First-principles data

formula; space group; case; theory; result
hafnium titanium nickel silicide (HfTi2NiSi4); No. 6; pressure: 5 GPa; PBEsol; "longest distance from Ti to its first shell of neighbours 2.810 Å; change in volume -3.840 %"
BaPbTi2O6; Amm2; -; PBEsol; longest distance from Ti to its first shell of neighbours 2.158 Å
titanium nickel silicide (TiNiSi4); No. 13; pressure: 2.5 GPa; PBEsol; "longest distance from Ti to its first shell of neighbours 2.656 Å; change in volume -1.999 %"
TiSi; Cmmm; -2% uniaxial strain along [001]; PBEsol; "longest distance from Ti to its first shell of neighbours 2.791 Å; mean transverse strain 0.809 %"
C54 TiSi2; No. 70; ε_biax = +1% in the (001) plane; PBEsol; "longest distance from Ti to its first shell of neighbours 2.775 Å; strain normal to the (001) plane -0.302 %"
titanium zirconium molybdenum carbide (Ti2ZrMoC4); No. 12; ε_biax = -1.5% in the (001) plane; r²SCAN; "longest distance from Ti to its first shell of neighbours 2.256 Å; strain normal to the (001) plane 0.820 %"
ordered Hf0.5Ti0.5O2; No. 47; ε_biax = -1% in the (001) plane; r²SCAN; "longest distance from Ti to its first shell of neighbours 2.048 Å; strain normal to the (001) plane 0.382 %"
TiGeO4; No. 65; ε_biax = -0.8% in the (001) plane; PBE; "longest distance from Ti to its first shell of neighbours 1.994 Å; strain normal to the (001) plane 0.482 %"